| Compound | Space group | System | Method | Remark | Result |
|---|---|---|---|---|---|
| RuNi | C2/m | - | PBE+D2 | doubtful: it includes the strain energy of another functional's geometry | E_form 0.10 eV/atom |
| (100) MgZnF₄ surface | P-42₁m | 4.7 Å thick | SevenNet-l3i5 (machine-learned potential) | - | surface formation energy 0.54 J/m2 |
| CdCl₂ | R-3m | free-standing 2D crystal, 1 ML | LDA | - | ionization energy 8.15 eV |
| C54 TiSi2 | Fddd | (100) surface, 6.0 Å film | PBE | - | density of states within about 0.2 eV of the Fermi energy 0.720 states/eV per atom |
| WMoSi₄ | - | thin (100)-oriented layer, ~8 Å slab cut parallel to {001} of the tetragonal parent structure, with As occupying the outermost Si sites | PBE | - | mean nearest-neighbour distance 2.628 Å; separation of the outermost nuclei along the surface normal 6.847 Å; shortest interatomic distance between a substituted site and the remainder of the film 2.696 Å |
| β-MgCl₂ | - | neutral magnesium vacancy (V(Mg)), 27 atoms per supercell | PBE+D3(BJ) | - | total magnetization of the cell 1.99 μB; maximum site-projected spin moment 0.236 μB |
| (010) beta-ZrSi surface | - | 14.9 Å thick | PBE | - | density of states within about 0.2 eV of the Fermi energy 0.689 states/eV per atom |
| antifluorite Rb2Se | Fm-3m | (110) surface, 23.0 Å film | PBE+D3 | doubtful: it includes the strain energy of another functional's geometry | surface formation energy 0.31 J/m2 |
| TiSi₃O₈ | P3m1 | - | MS2 | doubtful: it includes the strain energy of another functional's geometry | E_form -2.73 eV/atom |
| TiSb₂ | I4/mcm | neutral titanium self-interstitial (Tiᵢ), in the titanium-rich limit, using a cell of 24 atoms | SevenNet-0 (machine-learned potential) | - | formation energy E_f 1.32 eV |
| GaAl₂B₃N₆ | Cm | neutral aluminum vacancy (V(Al)) (4-fold site), 36 atoms per supercell | PBE+D3(BJ) | - | mean outward displacement of first-shell atoms from the defect site 0.158 Å; displacement d_max of the most displaced host atom 0.218 Å |
| InAlO₃ | R3c | - | r2SCAN | - | theoretical bandgap 3.10 eV |